| Compound | Symmetry | System | Functional | Result |
|---|---|---|---|---|
| ordered Mg₀.₇₅Cd₀.₂₅S₀.₇₅Se₀.₂₅ | Amm2, No. 38 | - | PET-MAD-S 1.6 (machine-learned potential) | lowest optical phonon at the zone centre (negative if imaginary) 52.37 cm⁻¹ |
| 4H-zinc(II) sulfide | P6₃mc, No. 186 | -2.25% biaxial strain in the (0001) plane | PET-OMat-S (machine-learned potential) | lowest optical phonon at the zone centre (negative if imaginary) 56.20 cm⁻¹ |
| In₂Ga₅As₇ | Cm, No. 8 | Cm order with 48% unlike pairs | PET-MAD-S 1.6 (machine-learned potential) | lowest optical phonon at the zone centre (negative if imaginary) 49.67 cm⁻¹ |
| CoIrTi₂CuAl₅ | Pm, No. 6 | - | SevenNet-0 (machine-learned potential) | lowest optical phonon at the zone centre (negative if imaginary) 54.41 cm⁻¹ |
| HfSSe | P2/m, No. 10 | - | MACE-MPA-0+D3(BJ) (machine-learned potential) | lowest optical phonon at the zone centre (negative if imaginary) 53.00 cm⁻¹ |
| TaW₂ | Fmmm, No. 69 | +2.4% biaxial strain in the (001) plane | EAM (force field) | lowest optical phonon at the zone centre (negative if imaginary) 88.35 cm⁻¹ |
| ordered Cs₀.₅Rb₀.₅GeBr₃ | Pm, No. 6 | - | GGA-PBEsol | lowest optical phonon at the zone centre (negative if imaginary) 13.59 cm⁻¹; mean electronic relative permittivity 3.624; long-wavelength refractive index (mean over directions) 1.904 |
| InGaO₃ | R3c, No. 161 | +4.5% uniaxial strain along [0001], other dimensions held | r²SCAN | lowest optical phonon at the zone centre (negative if imaginary) 125.4 cm⁻¹ |
| ordered Mg₀.₅Zn₀.₅O | R3̄m, No. 166 | -1% biaxial strain in the (0001) plane | MACE-MPA-0 (machine-learned potential) | lowest optical phonon at the zone centre (negative if imaginary) 154.5 cm⁻¹ |
| boron arsenide | P6̄m2, No. 187 | - | LDA | lowest optical phonon at the zone centre (negative if imaginary) 27.98 cm⁻¹ |
| α-germanium monotelluride | - | +1.2% uniaxial strain along [0001] | PET-MAD-S 1.6 (machine-learned potential) | lowest optical phonon at the zone centre (negative if imaginary) 115.1 cm⁻¹ |
| ordered AlP₀.₅As₀.₅ | R3m, No. 160 | - | LDA | lowest optical phonon at the zone centre (negative if imaginary) 89.14 cm⁻¹ |
| BaPbZr₂O₆ | Cm, No. 8 | - | GGA-PBEsol | lowest optical phonon at the zone centre (negative if imaginary) -28.30 cm⁻¹; mean electronic relative permittivity 5.497; long-wavelength refractive index (mean over directions) 2.345 |
| Sm-type metallic lithium | - | -1% uniaxial strain along [0001] | GGA-PBEsol | lowest optical phonon at the zone centre (negative if imaginary) 94.35 cm⁻¹ |
| cubic CaTiO3 | Pm-3m | - | GGA-PBE | lowest optical phonon at the zone centre (negative if imaginary) -141.3 cm⁻¹ |
| CsCl-type iron monoaluminide | - | +1% uniaxial strain along [001] | MACE-MPA-0 (machine-learned potential) | lowest optical phonon at the zone centre (negative if imaginary) 290.6 cm⁻¹ |